Calculated properties

Q: What does DD-PBE0 on HSE06 geometries give for interstitial C in monoclinic HfO2 (space group P21/c) (charge +1, spin 1/2, about C1 symmetry, nucleus: Hf with 7 O at 2.07 to 2.22 Å and 1 C at 2.39 Å, 2.39 Å from the atom with the most spin) (remark: the isotropic part lacks core polarization)?
A: The A_iso(¹⁷⁷Hf) is -20.7 MHz and the dipolar ¹⁷⁷Hf hyperfine coupling constant T (A∥ = a_iso + 2T) is 3.85 MHz.

Q: What does ωB97M-V//ωB97X-D3(BJ) give for the gas-phase dissociative electron attachment e⁻ + iPrOH → (CH3)2COH⁻ + H (parent molecule: isopropanol) (remark: not checked against measurements)?
A: The thermochemical threshold at 0 K is 4.04 eV.

Task: estimate the HSE06-D3//r2SCAN+rVV10 result for AlMe2Cl adsorbed on bare Si0.5Ge0.5(100), with buckled dimers (p(2×2)) (coverage 0.82 per nm², intact) (remark: the same calculation in r2SCAN+rVV10 missed its lab check; one random arrangement of the alloy; counts from the monomer, though the vapour can be largely dimers; at best metastable, as a reacted form is lower in r2SCAN+rVV10).
Answer: adsorption energy E_ads (negative = exothermic) -1.96 eV

Q: What does RPBE give for TiCr2 (space group Fd-3m)?
A: The a-axis lattice constant is 6.9099 Å.
Experimentally, TiCr2 (Fd-3m) has a = 6.943 Å (C15 Cu2Mg type, low-temperature phase).

Q: What does harmonic transition-state theory on rev-vdW-DF2 give for the reaction HCOOH* → CHOH* + O* on Rh(111) precovered with 6.0 Cl per nm² (1.01 nm² cell) (remark: this method missed its lab check on clean surfaces' barriers)?
A: The log10 of the rate constant of the forward reaction in s⁻¹ at 200 °C is -4.3, the log10 of the rate constant of the forward reaction in s⁻¹ at 300 °C is -1.4, the log10 of the rate constant of the forward reaction in s⁻¹ at 400 °C is 0.5, the log10 of the backward rate constant in site⁻¹ s⁻¹ at 300 °C and unit coverages is 5.9 and the log10 of the reactive sticking coefficient at 300 °C, neglecting site blocking by the layer is -12.6.

Q: What does PBEsol on r2SCAN+rVV10 geometries give for oxygen-deficient In-doped rutile TiO₂ (2 Ti-site In and 1 O vacancy in 12 f.u.) (lowest arrangement found, stress-free, space group Pm, the ideal rutile cell's axes a ≤ b) (remark: not checked against measurements; the rutile cell can't hold a distortion that may lower it)?
A: The average a-axis dynamical effective charge of oxygen is -2.74 e, the mean Born charge of oxygen in the b direction is -2.74 e and the mean O Born charge Z* parallel to the c axis is -3.14 e.

Task: estimate the PBEsol + Boltzmann transport result for hexagonal close-packed Ru(0001) with one H adsorbate per cell (101 Å² surface cell) (remark: the same calculation in r2SCAN missed its lab check).
Answer: complement of the specularity parameter, 1 - p (0 for specular scattering) 0.105, dρ/d(1/t) per surface in the thick-film limit 0.76 μΩ cm nm, cross section for diffuse scattering per defect 7.2 Å² and rise in ρd above the clean-surface value, normalised to one defect per nm² 0.52 μΩ cm nm

Task: estimate the RPBE on r2SCAN+rVV10 geometries result for a shorted capacitor of wurtzite Al0.67Sc0.33N (0001) between Ti-ended TiN(111) electrodes (8 cation planes thick, ordered alloy with zigzag chains of the rarer cation, rock-salt TiN strained to fit the film, abrupt single-domain model, with 2/3 N added for each outermost cation at its top interface, at the top electrode) (remark: the same calculation in r2SCAN+rVV10 missed its lab check; the electrode is strained by up to 5.6%; an electrode reconstructed; includes any change in the interface's bonding).
Answer: n-type SBH difference between polarization states (away from minus toward the electrode) 0.14 eV

Q: What does DD-PBE0 on HSE06 geometries give for C on O's site next to Mg on Si's site in α-quartz SiO2 (space group P3221) (charge 0, spin 1, about C1 symmetry, nucleus: Si with 3 O at 1.62 Å and 1 C at 1.84 Å, 1.84 Å from the atom with the most spin) (remark: the ground state is unsure)?
A: The N↑ − N↓ in the atom's Voronoi cell is 0.084 electrons.

Q: What does r2SCAN+rVV10//rev-vdW-DF2 give for the surface reaction CH₂CCH(a) → CH₂(a) + CHC(a) on Si-terminated MnP-structured RhSi(011) (axes b < a < c) (remark: not checked against measurements)?
A: The ΔEr (each adsorbed species calculated separately) is 0.66 eV.

Q: What does ωB97M-V without VV10//ωB97X-D3(BJ) give for gaseous AsH2(SiMe3) (name: (trimethylsilyl)arsine)?
A: The μ is 1.44 D.

Task: estimate the RPBE//rev-vdW-DF2 result for atomic C adsorbed on Al/Rh-terminated RhAl(110) (remark: the same calculation in rev-vdW-DF2 missed its lab check).
Answer: energy of formation from CH₄(g) and H₂(g) 3.30 eV

Q: What does r²SCAN give for an O vacancy near the interface of amorphous HfO2 on amorphous SiO2 (5.5 Å into the amorphous HfO2 from interface 1, at a site bonded to 3 Hf, Fermi level at the VBM of amorphous HfO2, against O2 molecules) (remark: one site in one model; a lower structure may be missing; not checked against measurements)?
A: The formation energy (q = +2) is 0.07 eV.

Task: estimate the HSE06-D3(BJ)//r2SCAN+rVV10 result for the reaction H* + H* → H2(g) (recombinative desorption; both atoms leave one Si atom) with both atoms from the first of two neighbouring top atoms that aren't dimerised (SiH-H and SiH-H) on H-covered Si(001)-2×1, strained by −3.0% in its plane (2.22 nm² cell) (remark: not checked against measurements).
Answer: energy of reaction to the separated products 1.64 eV, pre-desorption reaction energy (to adsorbed products) 1.58 eV and desorption energy of the gas-phase product 0.07 eV

Task: estimate the RPBE result for a Si dangling bond bonded to two O atoms and one Si atom near the interface between SiO₂ and Si(111) (1.4 Å into the amorphous SiO2 from interface 1, total charge 0, reaction: Si• + NH3 → Si-NH2 + H) (remark: one path at one site in one model; the released atom ends up bonded, not free; an end point may not be fully relaxed; the path dips below its end; not checked against measurements).
Answer: reaction energy -0.73 eV

Task: estimate the r2SCAN+rVV10 result for SiH3(NEt2) adsorbed on fluorinated α-Al2O3(0001), with 15.3 bridging F per nm² (coverage 0.73 per nm², intact).
Answer: shortest adsorbate-surface H(ads)···F(surf) contact (non-bonded) 2.55 Å and largest change in Si–N bond distance upon adsorption 0.011 Å

Q: What does r2SCAN-D4//ωB97X-D3(BJ) give for the GeF + Br⁺ + 2e⁻ channel in the electron ionization of gas-phase GeFBr (remark: not checked against measurements)?
A: The thermochemical threshold at 0 K is 15.52 eV.

Task: estimate the HSE06 on r2SCAN+rVV10 geometries result for a (001)-oriented TiO₂/GeO₂ superlattice in the rutile structure (7 and 1 cation planes in turn, stress-free) (remark: not checked against measurements).
Answer: reaction energy for formation from 0.875 TiO₂ (rutile) + 0.125 GeO₂ (rutile) 31.5 meV per formula unit

Q: What does LAK on r2SCAN geometries give for an O atom (bonded to 1 In, 1 Ga and 1 Zn; 3.65 Å from the defect) at an O vacancy (charge 0; the missing O was bonded to 2 In and 2 Zn; nearest metals In at 2.1 Å, In at 2.1 Å, Zn at 2.5 Å, Zn at 2.6 Å and Ga at 3.7 Å) in InGaZnO₄ (amorphous, low density, 5.24 g/cm³) (remark: such values missed their lab check; a learned potential made the glass; includes a lasting rearrangement of the glass)?
A: The ¹⁷O quadrupole coupling constant (C_Q) is 4.53 MHz.

Task: estimate the ωB97M-V/SMD//B3LYP-D4 with 12 explicit outer waters plus a DLPNO-CCSD(T) correction found without them result for the aqueous half-reaction [SnF2(OH)2(H2O)2] + 2 e⁻ ⇌ [SnF2(OH)2]²⁻ + 2 H2O (remark: the method's mean absolute error on like measurements is 0.09 V).
Answer: standard redox potential (vs. SHE) -0.49 V

Q: What does GGA-PBEsol give for an NbOI2-type monolayer of NbOCl2 (at +2% strain along the halogen-bridged axis with the other axis held, relaxed from a polar start) (remark: not checked against measurements)?
A: The E_VBM − E_vac (top side) is -5.918 eV and the CB edge position vs. top vacuum level is -5.173 eV.

Task: estimate the harmonic transition-state theory on optB88-vdW//rev-vdW-DF2 result for HCN(ads) → CH(ads) + N(ads) on hexagonal MoSi₂(10-11) (Si termination) (remark: the same calculation in rev-vdW-DF2 missed its lab check on barriers; a much lower path may exist).
Answer: log10 of the rate constant of the forward reaction in s⁻¹ at 200 °C -4.7, log10 of the rate constant of the forward reaction in s⁻¹ at 300 °C -1.5, log10 of the rate constant of the forward reaction in s⁻¹ at 400 °C 0.7, log10 of the backward rate constant in site⁻¹ s⁻¹ at 300 °C and unit coverages -0.9 and log₁₀ of the surface reaction probability per collision from the gas phase at 300 °C -1.8

Task: estimate the HSE result for a W_{Hf} center in ZrHfO₄ (space group Pc, no. 7) (net spin 1 μB at charge -3 and 0 μB at charge -4) (remark: such values missed their lab check).
Answer: reorganization energy in charge state -3, from the optimized geometry of charge state -4 1.18 eV, Huang–Rhys S of the final charge state -3 after a vertical transition at the geometry of charge state -4 54, effective phonon energy at charge -3, -3/-4 configuration coordinate 17 meV, reorganization energy in charge state -4, from the optimized geometry of charge state -3 0.82 eV, Huang–Rhys S of the final charge state -4 after a vertical transition at the geometry of charge state -3 39 and effective phonon energy at charge -4, -3/-4 configuration coordinate 15 meV

Q: What does TASK give for oxygen vacancy with incorporated hydrogen near the interface between amorphous Al₂O₃ and the amorphous InGaZnO₄ beneath it (6.6 Å into the amorphous InGaZnO4 from interface 2) (remark: one site in one model; one charge is only metastable; the glass itself may hold the carrier; the passivant doesn't stay bonded at the defect; includes a wider rearrangement of the stack; the same calculation in HSE06 missed its lab check)?
A: The Fermi level above the amorphous InGaZnO₄ VBM at which charge states +3 and +2 have equal formation energy is 3.02 eV.

Task: estimate the LAK on r2SCAN geometries result for an O atom (bonded to 2 In, 1 Ga and 1 Zn; 2.65 Å from the defect) at an O vacancy holding one H (charge -1; as H on metal; the missing O was bonded to 2 In, 1 Ga and 1 Zn; nearest metals In at 2.0 Å, Zn at 2.0 Å, Ga at 2.5 Å, In at 2.6 Å and Zn at 3.1 Å) in amorphous mixed oxide of indium, gallium and zinc in the atomic proportions 1:3:6 (remark: such values missed their lab check; a learned potential made the glass; the structure isn't a minimum in HSE06; metals trap two of the electrons, and in HSE06 such forms are almost never as stable as charge +1; includes a lasting rearrangement of the glass).
Answer: ¹⁷O quadrupole coupling constant (C_Q) 1.54 MHz

Task: estimate the r²SCAN result for an O atom (bonded to 3 Ga; 3.12 Å from the defect) at an O vacancy (charge 0; the missing O was bonded to 2 Ga and 1 Zn; nearest metals Zn at 1.6 Å, Ga at 1.6 Å, Ga at 2.7 Å, Zn at 3.7 Å and Ga at 3.7 Å) in gallium zinc oxide (amorphous, 1 Ga per 1 Zn) (remark: such values missed their lab check; a learned potential made the glass; the sign means little, as η is near 1).
Answer: ¹⁷O quadrupole coupling constant (C_Q) -6.38 MHz and η (EFG) 0.97

Q: What does r2SCAN+rVV10 give for interstitial Cr in ZnTe (space group F-43m)?
A: The shortest Cr–Zn separation, defect charge +2 is 2.79 Å.

Task: estimate the PBEsol ΔSCF on r2SCAN+rVV10 geometries result for bare TiN(100) (remark: its lab check passed, but had no case like this; its calibration, in a metal, may not carry over).
Answer: Ti 2p3/2 core-level binding energy of interior atoms in the bulk, relative to EF and calibrated against one experimental line 454.76 eV

Q: What does RPBE on rescaled r2SCAN geometries give for interstitial H in Re (space group P63/mmc) (most stable site, H next to 6 Re, H taken from H2 gas)?
A: The E_sol (no ZPE) is 0.29 eV and the solution energy E_sol with r²SCAN ZPE is 0.33 eV.

Task: estimate the optB88-vdW//rev-vdW-DF2 result for cyclo[CH(SiI₃)CHCHCHCH] on the Si termination of IrSi(011) (axis setting b < a < c) (remark: the same calculation in rev-vdW-DF2 missed its lab check on binding energies).
Answer: adsorption free energy in the harmonic approximation at 200 °C and 10 Pa -0.26 eV, adsorption free energy in the harmonic approximation at 300 °C and 10 Pa 0.07 eV and adsorption free energy in the harmonic approximation at 400 °C and 10 Pa 0.40 eV

Task: estimate the one-shot HSE06 on r2SCAN+rVV10 orbitals and geometries result for a free-standing (001) film of 6 cation layers cut from monoclinic (P21/c) HfO2 (2×1 cell, bare, doped with 1 La for Hf and 1 interstitial H per 53 Å² cell, dopants in the outermost cation layer) (remark: the same calculation in r2SCAN+rVV10 missed its lab check).
Answer: segregation energy relative to the film center (negative if favorable) -3.329 eV per La

Q: What does rev-vdW-DF2 give for SiH₂Cl(ads) on Cu(111)?
A: The Bader net charge Q_ads is -0.08 e, the ΔΦ (after minus before adsorption) at one adsorbate per 0.9 nm² is 0.01 eV and the ω_max of the adsorbate (harmonic) is 2126 cm⁻¹.